Simulation summary

| Crystal | Symmetry | Method | Result | observed |
|---|---|---|---|---|
| cubic AlAs | - | Boltzmann equation in the hybrid HSE06 | relative coherence contribution to the lattice thermal conductivity at 300 K (BTE, HSE06) 0.00 %; max-to-min anisotropy ratio of the phonon thermal conductivity at 300 K from HSE06 BTE calculations 1.00; lowest principal lattice thermal conductivity (LTC) at 300 K from an HSE06 phonon BTE calculation 98.08 W/m·K; mean ratio of phonon linewidth to phonon frequency at 300 K from the Boltzmann equation with HSE06 force constants 0.20 %; directionally averaged HSE06 κL at 300 K 98.1 W/m·K | thermal conductivity 91 W/(m K) (zincblende, 298 K) |
| molybdenum oxide Mo2O3 | R-3c, No. 167 | Boltzmann equation in the hybrid HSE06 | relative coherence contribution to the lattice thermal conductivity at 300 K (BTE, HSE06) 0.48 %; mean relative phonon linewidth at 300 K (HSE06) 0.4 % | - |